{"formula": "orthorhombic Ti2VMoSi8", "sg": "C222", "xc": "GGA-PBE", "DOS near E_F (about ±0.4 eV) [states/eV per atom]": 0.379, "ΔE_mix vs. F222 TiMoSi4 and F222 TiVSi4 [meV/atom]": -0.238}
{"formula": "cubic NbSi", "sg": "Fm-3m", "xc": "GGA-PBE", "DOS near E_F (about ±0.4 eV) [states/eV per atom]": 0.674}
{"formula": "ZrTiN2", "sg": "P-6m2", "xc": "rev-vdW-DF2", "DOS near E_F (about ±0.4 eV) [states/eV per atom]": 0.315}
{"formula": "β′-CuZn", "xc": "vdW-DF-cx", "remark": "doubtful", "DOS near E_F (about ±0.4 eV) [states/eV per atom]": 0.239}
{"formula": "TaNb5N6", "sg": "P-6m2", "case": "Ti substituting for Nb (site 2 of 3), 20% Ti", "xc": "WC", "DOS near E_F (about ±0.4 eV) [states/eV per atom]": 0.316}
{"formula": "AcN", "sg": "P63mc", "xc": "GGA-PBEsol", "DOS near E_F (about ±0.4 eV) [states/eV per atom]": 0.103}
{"formula": "TiTaSi2", "sg": "R-3m", "case": "Zr substituting for Ta, 14.3% Zr", "xc": "GGA-PBE", "DOS near E_F (about ±0.4 eV) [states/eV per atom]": 0.536}
{"formula": "B2 RuTi", "sg": "Pm-3m", "case": "Zn substituting for Ti, 25% Zn", "xc": "GGA-PBE", "DOS near E_F (about ±0.4 eV) [states/eV per atom]": 0.639}